Simulation summary

Sb2Sn2Ti3 (space group C2/m, no. 12), (100) face, 13.1 Å thick | DFT-PBE | density of states within about 0.2 eV of the Fermi level: 1.071 states/eV per atom